SrF₂(111) surface, reaction Sr* + 2 F* + 2 HI(g) → Sr vacancy + SrI2(g) + 2 HF(g) at a top Sr atom (originally bonded to 7 F), 1.29 nm² slab cell by HSE06-D3(BJ)//r²SCAN+rVV10 (remark: r2SCAN+rVV10 missed its lab check on which materials etch) -> overall reaction energy per removed atom 5.66 eV
NiF₂(110) surface, reaction Ni* + 2 F* + NH3(g) → Ni vacancy + NiF2(NH3)(g) at a top Ni atom (originally bonded to 5 F), 1.20 nm² slab cell by ωB97M-V//r²SCAN+rVV10 (remark: not checked against measurements) -> overall reaction energy per removed atom 4.35 eV
F-covered monoclinic HfO₂(1̄11), 18.3 F atoms/nm², reaction Hf* + 4 F* + 3 CH3COOH(g) → Hf vacancy + HfF(CH3COO)3(g) + 3 HF(g) at a top Hf atom (originally bonded to 6 F; already out on the surface, 6.3 Å from its lattice site), rebuilt surface, 1.31 nm² simulation cell by rev-vdW-DF2//r²SCAN+rVV10 (remark: r2SCAN+rVV10 missed its lab check on which materials etch; the last uptake includes an O atom's return to its site; the surface has many rebuilt forms, and lower ones may exist; the surface is metastable, as it has a lower form) -> overall reaction energy per removed atom 2.34 eV
GaF₃ bulk (space group R-3c), etch reaction GaF3(s) + PEt3(g) → GaF3(PEt3)(g) by ωB97M-V//r²SCAN+rVV10 (remark: only r2SCAN+rVV10 has a lab check's verdict) -> overall reaction energy per removed atom 0.91 eV
ZrF₄ bulk (space group C2/c), etch reaction ZrF4(s) + 3 HNMe2(g) → ZrF(NMe2)3(g) + 3 HF(g) by RPBE//r²SCAN+rVV10 (remark: only r2SCAN+rVV10 has a lab check's verdict) -> overall reaction energy per removed atom 4.22 eV
SnF₄(001) surface, reaction Sn* + 4 F* + 2 Zn(C2H5)2(g) → Sn vacancy + SnF2(C2H5)2(g) + 2 ZnF(C2H5)(g) at a top Sn atom (originally bonded to 6 F), 1.65 nm² slab cell by r²SCAN+rVV10 (remark: this method missed its lab check on which materials etch) -> overall reaction energy per removed atom 3.01 eV
(011̄2) surface of α-AlF₃ at its hexacoordinate site, reaction Al* + 3 F* + CH3CN(g) → Al vacancy + AlF3(CH3CN)(g) at a top Al atom (originally bonded to 6 F), 1.92 nm² slab cell by rev-vdW-DF2//r²SCAN+rVV10 (remark: not checked against measurements) -> overall reaction energy per removed atom 3.47 eV
(0001) surface of fluorinated α-Al₂O₃, 10.2 F atoms/nm², reaction Al* + 3 F* + 2 NMe3(g) → Al vacancy + AlF3(NMe3)2(g) at a top Al atom (originally bonded to 3 F and 3 O), rebuilt surface, 1.37 nm² simulation cell by RPBE//r²SCAN+rVV10 (remark: not checked against measurements; the surface has many rebuilt forms, and lower ones may exist) -> overall reaction energy per removed atom 0.89 eV
fluorinated anatase TiO₂(101) carrying 10.3 F/nm², reaction Ti* + 4 F* + HCOOH(g) → Ti vacancy + TiF3(HCOO)(g) + HF(g) at a top Ti atom (originally bonded to 4 O and 2 F), 1.16 nm² slab cell by r²SCAN+rVV10 (remark: this method missed its lab check on which materials etch) -> overall reaction energy per removed atom 3.99 eV
fluorinated (111)-oriented slab of bixbyite In₂O₃ with 3.4 × 10¹⁴ fluorine atoms per cm², reaction In* + 3 F* + 3 HI(g) → In vacancy + InI3(g) + 3 HF(g) at a top In atom (originally bonded to 3 O and 3 F), 1.78 nm² slab cell by r²SCAN+rVV10 (remark: this method missed its lab check on which materials etch) -> overall reaction energy per removed atom 3.76 eV
ScF₃(100) surface at a six-coordinate site, reaction Sc* + 3 F* + HBr(g) → Sc vacancy + ScF2Br(g) + HF(g) at a top Sc atom (originally bonded to 6 F), 1.62 nm² slab cell by ωB97M-V//r²SCAN+rVV10 (remark: r2SCAN+rVV10 missed its lab check on which materials etch; includes a rearrangement of the surface; the vacancy's form may be peculiar to r2SCAN+rVV10) -> overall reaction energy per removed atom 4.66 eV
LaCl3(10-10), reaction La* + 3 Cl* + 3 Htfac(g) → La vacancy + La(tfac)3(g) + 3 HCl(g) (tfac = trifluoroacetylacetonate) at a top La atom (originally bonded to 8 Cl), 1.96 nm² cell by rev-vdW-DF2//r²SCAN+rVV10 (remark: r2SCAN+rVV10 missed its lab check on which materials etch) -> overall reaction energy per removed atom 3.52 eV
CuI(110), reaction Cu* + I* + 2 PMe3(g) → Cu vacancy + CuI(PMe3)2(g) at a top Cu atom (originally bonded to 3 I), 1.52 nm² cell by ωB97M-V//r²SCAN+rVV10 (remark: not checked against measurements; includes a rearrangement of the surface; the vacancy's form may be peculiar to r2SCAN+rVV10) -> overall reaction energy per removed atom 0.94 eV
fluorinated rutile SnO2(110), with 9.3 F per nm², reaction Sn* + 4 F* + 2 CH3OH(g) → Sn vacancy + SnF2(OCH3)2(g) + 2 HF(g) at a top Sn atom (originally bonded to 5 O and 1 F), 1.29 nm² cell by ωB97M-V//r²SCAN+rVV10 (remark: r2SCAN+rVV10 missed its lab check on which materials etch; sensitive to the slab's thickness) -> overall reaction energy per removed atom 6.45 eV
Fe (bulk) (space group Im-3m), etch reaction Fe(s) + 2 HCl(g) + CO(g) → FeCl2(CO)(g) + H2(g) by rev-vdW-DF2//r²SCAN+rVV10 (remark: not checked against measurements) -> overall reaction energy per removed atom 0.05 eV